Simulation summary

crystal & space group & functional & energy of mixing from Ni3Cu and Co3Cu in the R-3m structure [meV/atom] \\
\hline
CuNiCo2 & C2/m & EAM (force field) & 0.887 \\